| Formula | Symmetry | Method | Remark | Formation energy referenced to the C222 phases of HfZrSi2O8 and HfZrGe2O8 [meV per atom] |
|---|---|---|---|---|
| HfZrSiGeO8 | P2 | DFT (LDA) | doubtful: it includes the strain energy of another functional's geometry | 2.833 |